PbSi2C3 (space group Imm2), +1.6% uniaxial strain along [010]
functional: PET-MAD-S 1.6+D3(BJ) (machine-learned potential)
cell volume per atom: 12.6 Å^3/atom

cubic perovskite CsSrBr$_{3}$
functional: PBEsol
bulk modulus B$_{0}$: 19 GPa

PbSnBr$_{4}$ (space group R$\bar{3}$m, #166)
functional: r²SCAN+rVV10
cell volume per atom: 34.3 Å^3/atom

AgSrAs (space group P4$_{2}$/mmc, #131)
functional: PBEsol
E$_{form}$: -0.52 eV/atom